Calculated properties

Task: estimate the r²SCAN result for Cu at the (11-21)[1-100] symmetric tilt grain boundary in hcp Ru (one solute atom per 0.84 nm²) (remark: this method missed its lab check).
Answer: min E_seg vs. substitutional solute in bulk Ru (E_seg < 0: segregation favored) -0.54 eV